{"compound": "O_i point defect near the interface of a-Al2O3 on a-InGa3Zn2O8", "system": "site in a-InGa3Zn2O8 at 6.9 Å from interface no. 2, bound to 2 O in the +2 state and to 1 Ga plus 2 In in the -2 state", "method": "HSE06", "remark": "one site in one model; a metastable level; includes a wider rearrangement of the stack; the defect moves or rebonds away from this site; its depth differs with its charge; this method missed its lab check", "thermodynamic charge-state transition energy (+1/-2) measured from the valence band top of amorphous InGa3Zn2O8 [eV]": 1.63}
{"compound": "clean Ru(0001) surface", "system": "band of the symmetric Ta-Cl stretch of Cl bonded to Ru and Ta (mixed with the Ru-Cl stretch of Cl bonded to Ru and Ta; one mode per cell) at the reacting site after the step TaCl5 → TaCl4* + Cl*, cell area 1.0 nm²", "method": "PBEsol", "remark": "such values missed their lab check in r2SCAN+rVV10; the product may have lower forms", "harmonic vibrational frequency [cm^-1]": 304}